Computed values

At the r2SCAN+rVV10 level, La₂CrN₃ [Immm, orthorhombic] shows a cell volume per atom of 15.2 A^3/atom.
According to a learned potential (on structures that it relaxed and DFT didn't), Ba₃Lu₂O₆ [I4/mmm, tetragonal] (ion: Cu, by: interstitial, directions: 1) has a lowest barrier to long-range interstitial Cu migration from a machine-learned interatomic potential of 0.387 eV.